DFT results

reaction Co(acac)3* → Co(CH3C(O)CHC(CH2)O)(acac)2* + H* on Al/Co-terminated CoAl(110), acac: acetylacetonate by rev-vdW-DF2 => r(C···H) of the scissile bond in the transition structure 1.35 angstrom, modulus of the imaginary harmonic frequency of the transition structure on a rigid slab 471 cm⁻¹, Bader charge on the adsorbate in the transition state (net) -2.05 e, ΔZPE‡ (forward) -0.12 eV
ruthenium substituted for one aluminum atom 2.7 Å beneath the aluminum-terminated (110) surface of gamma TiAl, (hkl) based on the 4-atom cell by RPBE on rescaled rev-vdW-DF2 geometries (remark: the same calculation in rev-vdW-DF2 missed its lab check on pure metals) => reaction energy ΔE for host + Ru(s) → Ru-substituted host + Al(s) -0.19 eV, E_segr from a like site at 5.5 Å depth to this site (negative if exothermic) 0.00 eV
anion dissociation (HfH2F⁻ → HfH2 + F⁻, gas phase) by ωB97M-V//ωB97X-D3(BJ) (remark: not checked against measurements; spin-contaminated) => D(0 K) 4.31 eV
the gas-phase dissociative electron attachment e⁻ + GeCl2Br → GeClBr⁻ + Cl by ωB97M-V//ωB97X-D3(BJ) (remark: not checked against measurements) => thermodynamic energy threshold E_thr at 0 K 0.43 eV
vacancy-compensated Ba-doped Pca2₁ ZrO2, Ba on 3.12% of cation sites and vacancies on 1.56% of O sites, (001) film, -2% biaxial strain, Zr31BaO63 SQS cell, single domain, axis 1 = long axis, axis 3 ∥ P (fluorite reference) by DFT-PBEsol (remark: not checked against measurements) => elastic constant C11 404 GPa, elastic constant C22 341 GPa, elastic constant C33 365 GPa, elastic constant C23 130 GPa, elastic constant C13 128 GPa, elastic constant C12 177 GPa
cyclo[C(CH2CH3)(SiI2)CHCHCHCH] adsorbed on Si-terminated NiSi2(111) by RPBE//rev-vdW-DF2 (remark: the same calculation in rev-vdW-DF2 missed its lab check) => E_form using CH4, SiH4, HI and H2 gases as references 7.25 eV
(2×2)-O_fcc/Ir(111) at θ_O = 0.25, O atom (bonded to 3 Ir of the surface) of adsorbed atomic O, surface coverage 0.98 nm⁻² by PBEsol ΔSCF on r²SCAN+rVV10 geometries (remark: not checked against measurements) => O 1s chemical shift from oxygen bonded to 2 H in the free H2O molecule, vacuum-referenced by adding the adsorbate-free surface's work function -3.73 eV
TiO2 in the rutile structure with Al on 2 of the Ti sites and 1 O site left vacant in 8 formula units, most stable candidate in the search, 0% biaxially strained (001) layer with Cm symmetry, rutile prototype axes with b ≥ a, monodomain at 0 K with no strain relaxation by DFT-PBEsol (remark: the same calculation in r2SCAN+rVV10 missed its lab check; undoped rutile TiO2 comes out much too soft) => static relative permittivity εr (lowest principal value) 28.2, principal static dielectric constant ε2 (ε1 ≤ ε2 ≤ ε3) 29.4, largest eigenvalue of the static dielectric tensor 78.4
gas-phase oxidative addition Ru(Me-amd)2(CO) + HCl → RuH(Me-amd)2Cl(CO), Me-amd: N,N'-dimethylacetamidinate by ωB97M-V//ωB97X-D3(BJ) => Eckart tunneling coefficient of the highest-lying transition state at 100 °C 1, Eckart tunneling coefficient of the highest-lying transition state at 200 °C 1, Eckart tunneling coefficient of the highest-lying transition state at 300 °C 1, Eckart tunneling coefficient of the highest-lying transition state at 400 °C 1
bare molybdenum(110), reaction [C5H7O2]* + Mo(NMe2)4 → NMe2* + [C5H7O2]Mo(NMe2)3* (Mo(NMe2)4 = tetrakis(dimethylamido)molybdenum) at a full inhibitor layer of acetylacetone (enol) (bound by Hacac → C5H7O2* + ½ H2; 3.3 per nm²), less one molecule per cell,, surface cell area 1.54 nm² by r²SCAN+rVV10 (remark: an unconfirmed saddle; the reference layer relaxed to a lower form) => transition-state Bader charge of the reacting O atom -1.21 e, transition-state Bader charge of the reacting N atom -1.17 e
amorphous In-Ga-Zn oxide (In:Ga:Zn = 1:1:4), O atom (bonded to 2 Ga and 1 Zn; 2.85 Å from the defect) at interstitial H (charge -1; as a hydroxyl; nearest metals Zn at 2.4 Å, Zn at 2.6 Å, Zn at 2.6 Å, Ga at 2.7 Å and In at 2.7 Å) by LAK on r²SCAN geometries (remark: such values missed their lab check; a learned potential made the glass; the structure isn't a minimum in HSE06; it may ionize in a larger cell; metals trap two of the electrons, and in HSE06 such forms are almost never as stable as charge +1) => NQCC C_Q for ¹⁷O 4.13 MHz
amorphous In-Ga-Zn oxide (In:Ga:Zn = 2:3:1), O atom (bonded to 4 In; 2.94 Å from the defect) at an O vacancy (charge 0; the missing O was bonded to 2 In, 1 Ga and 1 Zn; nearest metals Ga at 1.6 Å, In at 1.7 Å, Zn at 2.1 Å, In at 2.5 Å and In at 3.5 Å) by HSE06 on r²SCAN geometries (remark: such values missed their lab check; a learned potential made the glass) => NQCC C_Q for ¹⁷O -2.38 MHz
HfSiO4 (I41/amd), P on Si's site next to interstitial H, charge 0, Cs symmetry, local vibrational mode: the highest of 6, mainly a stretch of P-H by DFT-r2SCAN (remark: rough, as the stretch pulls hard on its neighbours) => harmonic frequency 2618 cm⁻¹, wavenumber ν̃ in the harmonic approximation for ²H on the defect's H site 1874 cm⁻¹
c-Si, Re at an interstitial site (Re_i), lowest-energy structure taken separately for each charge by DFT-r2SCAN => relaxation volume of the defect with charge -1, electron chemical potential at the VBM -2.0 Å^3, V_rel (q = -1, EF = CBM) 0.9 Å^3, change in formation energy per unit tensile biaxial strain in the (001) plane for charge state -1 with the Fermi level at the valence band maximum 15 meV/%, dE_f/dε (uniaxial stress ∥ [110], tensile ε > 0, q = -1, EF = E_VBM) 7 meV/%
phenol adsorbed on Ru(0001), with a full layer of H in fcc hollows, adsorbed as the whole molecule, 0.99 per square nanometre by vdW-DF2 (remark: not checked against measurements) => Ead (negative values indicate attraction to the surface) -0.52 eV
reaction Sc(cyclo[CCHCHCHCH])* → Sc* + cyclo[CCHCHCHCH]* on Al/Sc-terminated Al3Sc(111) precovered with 10.3 N per nm², supercell area of 1.16 nm² by rev-vdW-DF2 (remark: this method missed its lab check on clean surfaces' barriers; the surface itself rearranges; the layer rearranges into a higher form than its reference, and a lower one may exist; the barrier may be far too high, as the path may not begin at the reactant's lowest pose; the saddle has no imaginary mode on a rigid slab; may include a further rebuilding of the surface) => transition-state energy relative to the adsorbed reactant 1.25 eV
BN (F-43m), slip by 1/2[1-10] on the (111) plane, shuffle set, p = 2×10²⁰ cm⁻³ by LDA on r²SCAN geometries (remark: not checked against measurements) => unstable stacking-fault energy, relaxed only along the normal 7315 mJ/m²
the reaction Ta(CH3)2NCl2* → Ta(CH3)NCl2* + CH3* on N-terminated ε-TaN(10-11) by optB88-vdW//rev-vdW-DF2 (remark: the same calculation in rev-vdW-DF2 missed its lab check) => transition-state energy relative to the adsorbed reactant 0.35 eV
the aqueous cleavage of the In-O bond of In(OH)2(H2O)-OZn(OH)(H2O)2 (a cluster model of an oxide of In, Ga, Zn or Sn, such as IGZO or ITO) by HF2⁻, 3 further explicit waters, etchant at 1 mol/L, a path on which the metal first binds the new group by ωB97M-V/SMD//B3LYP-D4 (remark: this method missed its lab check; the metal has fewer neighbors than in many solids, so may react far more easily than its film; the metal may hold too few waters; ωB97M-V's barriers on metals are below measured ones; forms with a further bridge, which can be much lower, were left out) => effective activation Gibbs energy at 25 °C (maximum rise above the lowest preceding minimum, reactants included) 34.9 kJ/mol, log10 of the reaction rate per bond in 1/s from the Eyring equation at 25 °C with 1 M etchant 6.7
CaNiN (P42/mmc) by DFT-r2SCAN (remark: not checked against measurements) => SF,open/SF,total 100 %
the aqueous cleavage of the Si-Ge bond of SiH(GeH3)(OH)-GeH3 (a cluster model of SiGe) by water, 3 further explicit waters, in pure water, direct path with no adduct by ωB97M-V/C-PCM//B3LYP-D4 (remark: this method missed its lab check; in ωB97M-V/SMD it lies below a neighboring minimum, so is no barrier from that side) => Gibbs free energy of the second transition state (H transfer) relative to the separated reactants at 25 °C 60.7 kJ/mol
the gas-phase ion-pair formation e⁻ + MgCl(NCO) → MgCl⁺ + NCO⁻ + e⁻ by B2GP-PLYP-D3(BJ)//ωB97X-D3(BJ) (remark: not checked against measurements) => thermodynamic energy threshold E_thr at 0 K 8.96 eV
zinc-blende GaAs (F-43m), As on Ga's site, charge 0, atom: As with 4 As at 2.57 to 2.61 Å, part of the defect by HSE06 ΔSCF on r²SCAN geometries (remark: such values missed their lab check; one k-point can split like atoms by about 0.3 eV) => EB(As 3d) − EB(As 3d, perfect crystal) 0.83 eV
the reaction TaCl5(g) + 9/2 SiH4(g) → TaSi2(s) + 5/2 SiCl2(g) + 9 H2(g) by r²SCAN+rVV10//rev-vdW-DF2 (remark: this method missed its lab check, putting depositions too far uphill) => reaction energy from total electronic energies 2.57 eV, free energy of reaction, ΔGr, at 200 °C and a partial pressure of 1 bar for each gas -1.20 eV, free energy of reaction, ΔGr, at 300 °C and a partial pressure of 1 bar for each gas -1.91 eV, free energy of reaction, ΔGr, at 400 °C and a partial pressure of 1 bar for each gas -2.63 eV
bare RuAl(110), surface Ru atom (bonded to 6 Al and 4 Ru, and to O of the adsorbate; 0.1 Å above the adsorbate-free surface's top heavy atom; one of 4 alike) beside intact adsorbed RuO4, coverage 1.00 per nm² by r²SCAN ΔSCF on r²SCAN+rVV10 geometries (remark: its lab check passed, but had no case like this; partly dissociated, with a bond stretched by over 18%; at best metastable, as a reacted form is lower) => Ru 3d5/2 core-level shift with respect to the substrate line 0.28 eV, Ru 3d5/2 core-level shift excluding final-state screening, relative to the same line of the substrate 0.42 eV, Ru 3d5/2 XPS shift due to final-state effects, measured from the substrate's own peak -0.14 eV
beta-Si3N4, C–H complex (C_N–H_i), charge -1, spin 1/2, on the N site with 3 Si at a mean 1.74 Å, about Cs symmetry, nucleus: C with 1 H at 1.11 Å and 3 Si at 1.82 Å, part of the defect, 3.66 Å from the atom with the most spin by PBEsol on HSE06 geometries (remark: this charge is never the stable one) => ¹³C isotropic hyperfine parameter a_iso -0.10 MHz, b(¹³C) (where A∥ = a + 2b) 0.41 MHz, spin density integrated over the atom's Voronoi cell 0.020 electrons
non-crystalline Ga-Zn oxide of metal composition Ga:Zn = 1:2, Zn atom (bonded to 4 O at 1.88 to 2.01 Å), defect-free, melt-quenched sample 1 by HSE06 on r²SCAN geometries (remark: such values missed their lab check; a learned potential made the glass) => ⁶⁷Zn quadrupolar coupling constant C_Q -22.4 MHz
short-circuited TiN(110)/Hf0.5Zr0.5O2(001)/TiN(110) capacitor with a ferroelectric Pca2_1 film, tFE = 8 cation layers, ordered cations, B1-TiN strained to the FE lattice, abrupt monodomain model, P vs. cubic fluorite by TASK on r²SCAN+rVV10 geometries (remark: the same calculation in HSE06 missed its lab check) => electron injection barrier at the electrode from which the polarization points away 2.10 eV, electron Schottky barrier height with polarization pointing toward the interface 0.91 eV, Φp (P pointing away from the interface) 3.20 eV, EF − EV at the interface that the polarisation points towards 4.40 eV
2H-MoS2 (P63/mmc) containing 2.3×10²¹ cm⁻³ substitutional As_S defects (6.25% of S sites), layered bulk, neutral dopants in a periodic supercell, undoped r2SCAN+rVV10 lattice parameters, without SOC by TASK on r²SCAN+rVV10 geometries (remark: the same calculation in HSE06 missed its lab check; the band edge that is followed isn't the host's outermost in this method) => calculated change in Eg on adding as many holes to the undoped host in jellium 0.017 eV
the aqueous conversion of [MoO2(C3H5O3)(OH)(H2O)] (distorted octahedral, singlet, ligand bound by 1 alcohol O and 1 carboxyl O, protonated at carboxyl O) to [MoO(C3H4O3)(OH)2(H2O)] (octahedral, singlet, ligand bound by 1 alcohol O and 1 carboxyl O), balanced by liquid water; ligand, in any protonation state: L-lactate by LC-ωPBE-D3(BJ)/SMD//B3LYP-D4 with no outer waters (remark: not checked against measurements) => standard Gibbs energy change at 25 °C 12.0 kJ/mol
adsorbed N atoms on the Si-terminated RhSi(011) facet, MnP prototype, axis order b < a < c, supercell area of 1.58 nm² by r²SCAN+rVV10//rev-vdW-DF2 (remark: not checked against measurements; the surface itself rearranges; at best metastable in rev-vdW-DF2; may be too high, as it was run without spin) => E_f per adsorbate at 13.9 nm⁻² (average, referenced to N2(g)) 0.67 eV
isolated neutral N–Cd diatomic system, lowest electronic state found, positive when Cd carries the partial positive charge by scalar-relativistic r²SCAN => dipole moment at a separation of 1.6 Å 3.57 D, dipole moment at a separation of 1.8 Å 0.82 D, dipole moment at a separation of 2 Å 1.08 D, dipole moment at a separation of 2.2 Å 1.19 D